Within GGA-PBEsol, orthorhombic O4Zn2Zr (space group Imma, orthorhombic) (remark: without LO-TO splitting) is found to have a highest zone-center phonon of 655 cm⁻¹.

Within PET-MAD-S 1.6 (machine-learned potential), tetragonal CuMgNaSe4Sn (space group I-4, tetragonal) is found to have an elastic constant C44 of 14.36 GPa, a Poisson's ratio (Hill average) of 0.367, a longitudinal speed of sound in a polycrystal of 3.762 km/s, a transverse speed of sound in a polycrystal of 1.725 km/s and an elastic Debye temperature of 193.6 K.

CsCl-type RhIn (space group Pm-3m) was studied in BEEF-vdW (remark: without LO-TO splitting), where its highest zone-center phonon equals 164 cm⁻¹.

Within AM05, tetragonal CuNa2O2Rb (space group I4/mmm, tetragonal) (remark: doubtful) is found to have a hole mass (harmonic mean over directions) of 2.622 m_e.

Within r2SCAN+D3(BJ), trigonal GaPSiTe (space group P3m1, trigonal) is found to have an electron effective mass of 0.28 electron masses.

orthorhombic Co2CuPt6W3 (space group Cmmm, orthorhombic) was studied in r2SCAN meta-GGA, where its formation energy equals -0.2 eV per atom.

Within PET-OMat-S (machine-learned potential), cubic FeMnSnTa (space group F-43m, cubic) is found to have a volume of 14 Å³ per atom.

Within PET-MAD-S 1.6 (machine-learned potential), Sc3HfZr2Ni6 (space group C2/m) (+1% biaxial strain in the (001) plane) (remark: without LO-TO splitting) is found to have a highest zone-center phonon of 228 cm⁻¹.

As measured, Si0.70Ge0.30 (alloy, amorphous) has an optical gap of 1.5 eV (film, hydrogenated amorphous alloy). Within HSE06 hybrid DFT, Ge3Si7 (space group R3m) is found to have a computed band gap of 1.1 eV.

monoclinic ordered ZnSnAs1.5Sb0.5 (space group C2, monoclinic) was studied in PET-MAD-S 1.6 (machine-learned potential), where its lowest optical phonon at the zone centre (negative if imaginary) equals 66.01 cm⁻¹.

Within MACE-MPA-0 (machine-learned potential), tetragonal Ag2CdPt (space group P4mm, tetragonal) is found to have a shear modulus (Hill average) of 33.86 GPa, a Young's modulus (Hill average) of 91.02 GPa, an elastic constant C11 of 153.3 GPa, an elastic constant C12 of 58.97 GPa, an elastic constant C13 of 84.93 GPa and an elastic constant C33 of 113.7 GPa.

Within PET-MAD-S 1.6 (machine-learned potential), trigonal Pb2SSe2Sn (space group P-3m1, trigonal) (remark: without LO-TO splitting) is found to have a highest zone-center phonon of 193 cm⁻¹.

rhombohedral AuBiTe2 (space group R-3m, rhombohedral) was studied in HSE06 hybrid DFT, where its formation energy equals -0.1 eV per atom.

tetragonal OTeZr (space group P4/nmm, tetragonal) was studied in r2SCAN meta-GGA, where its volume equals 21 Å³ per atom.

Within SCAN+rVV10, Li2In2TeSe3 (space group C2) (remark: doubtful: it includes the strain energy of another functional's geometry) is found to have a formation energy of -0.9 eV per atom.

CsIn4Cl5 (space group I4/m) was studied in HSE06 hybrid DFT, where its computed band gap equals 2.9 eV.

Experiment gives unstrained SnS2 (CdI2 type, P-3m1) a band gap of 2.21 eV (single crystal, 300 K, indirect, allowed transitions, optical absorption). SnS2 (space group R-3m) (+0.8% biaxial strain in the (0001) plane) was studied in N12-SX, where its computed band gap equals 2.3 eV.

L12 Ni3Fe (space group Pm-3m) (+2.4% biaxial strain in the (001) plane, other dimensions held) was studied in PBEsol+DMFT, where its largest lasting moment of a d shell in the paramagnet equals 2.630 μB and its largest instantaneous moment of a d shell equals 2.819 μB.

Within GGA-PBEsol, orthorhombic Li4Ta3W3 (space group Amm2, orthorhombic) is found to have a volume of 16 Å³ per atom.

cubic Co4NbRh (space group F-43m, cubic) was studied in GGA-PBEsol (remark: without LO-TO splitting), where its highest zone-center phonon equals 383 cm⁻¹.

Within HSE06 hybrid DFT, monoclinic As2Ba (space group C2/c, monoclinic) is found to have a bulk modulus of 45 GPa.

Within BLYP, YCo2NiB (space group P4/mmm) is found to have a volume of 13 Å³ per atom.

Within GGA-PBEsol, monoclinic CSiSn2 (space group C2, monoclinic) (remark: without LO-TO splitting) is found to have a highest zone-center phonon of 1094 cm⁻¹.

orthorhombic Al2HfO5 (space group Cmcm, orthorhombic) was studied in r2SCAN meta-GGA, where its volume equals 11 Å³ per atom.

hexagonal Br2HY (space group P6_3/mmc, hexagonal) was studied in rVV10, where its hole mass (harmonic mean over directions) equals 1.215 m_e, its shear modulus (Hill average) equals 18.05 GPa, its Young's modulus (Hill average) equals 45.42 GPa, its elastic constant C11 equals 96.25 GPa and its elastic constant C12 equals 25.65 GPa.

Within HSE06 hybrid DFT, triclinic ordered Si0.5Ge0.5O2 (space group P1, triclinic) is found to have a computed band gap of 6.6 eV.

Within AM05, trigonal Cd5Se2Te4Zn (space group P3m1, trigonal) (remark: doubtful: the gap is so narrow that the bands may be inverted) is found to have an electron effective mass of 0.05 electron masses.

rock salt GaN (space group Fm-3m, cubic) ((110) in-plane biaxial strain of +3%) was studied in r2SCAN meta-GGA (remark: doubtful: two programs disagree under PBEsol), where its lowest optical phonon at the zone centre (negative if imaginary) equals -25.90 cm⁻¹.

Within SCAN+rVV10, monoclinic O8Se3Te (space group Pm, monoclinic) (remark: doubtful) is found to have an electron effective mass of 1.60 electron masses.

Within GGA-PBEsol, tetragonal InLuSc (space group P4/nmm, tetragonal) (in the LaScIn lattice) is found to have a density of states within about 0.2 eV of the Fermi level of 1.516 states/eV per atom, a Drude plasma energy (mean over directions) of 2.371 eV, a Drude plasma energy (in the basal plane) of 2.455 eV, a Drude plasma energy (along c) of 2.193 eV, a resistivity times mean free path, ρλ (mean over directions) of 16.77 10⁻¹⁶ Ω m² and a resistivity times mean free path, ρλ (in the basal plane) of 17.04 10⁻¹⁶ Ω m².

Within DFT-LDA, tetragonal CoMn2V3 (space group P4/mmm, tetragonal) is found to have a density of states within about 0.4 eV of the Fermi level of 0.968 states/eV per atom, a spin polarisation near the Fermi level of 14.83 % and a largest spin moment on one atom of 0.929 μB.

rhombohedral Ca2LaO6Ta (space group R-3, rhombohedral) (pressure: 10 GPa) was studied in GGA-PBEsol (remark: without LO-TO splitting), where its highest zone-center phonon equals 806 cm⁻¹.